DFT (r2SCAN) predicts that He bound to the Ti vacancy in titanium monosilicide (Pnma) (remark: not checked against measurements) has a log10 of the vacancy-to-host-atom ratio at which half of the helium is trapped at 100 °C of -38.3, a log10 of the vacancy-to-host-atom ratio at which half of the helium is trapped at 400 °C of -21.2 and a log10 of the vacancy-to-host-atom ratio at which half of the helium is trapped at 800 °C of -13.3.

RPBE on rescaled r2SCAN geometries gives He bound to the Os vacancy in OsAl (Pm-3m) (remark: not checked against measurements) a log10 of the vacancy-to-host-atom ratio at which half of the helium is trapped at 100 °C of -45.6, a log10 of the vacancy-to-host-atom ratio at which half of the helium is trapped at 400 °C of -25.2 and a log10 of the vacancy-to-host-atom ratio at which half of the helium is trapped at 800 °C of -15.8.

r2SCAN+rVV10 on rescaled r2SCAN geometries gives He bound to the Al vacancy in Ni2Al3 (P-3m1) (lowest-energy Al site) (remark: not checked against measurements; a lower form may have been missed; includes the vacancy's move to another kind of site) a log10 of the vacancy-to-host-atom ratio at which half of the helium is trapped at 100 °C of -3.2, a log10 of the vacancy-to-host-atom ratio at which half of the helium is trapped at 400 °C of -2.5 and a log10 of the vacancy-to-host-atom ratio at which half of the helium is trapped at 800 °C of -2.2.

DFT (r2SCAN) gives He bound to the Ti vacancy in TiAlN2 (I4_1/amd) (remark: not checked against measurements; the lone vacancy reconstructs, with one Al atom moved from its own site to a site of Ti) a log10 of the vacancy-to-host-atom ratio at which half of the helium is trapped at 100 °C of -54.3, a log10 of the vacancy-to-host-atom ratio at which half of the helium is trapped at 400 °C of -30.1 and a log10 of the vacancy-to-host-atom ratio at which half of the helium is trapped at 800 °C of -18.9.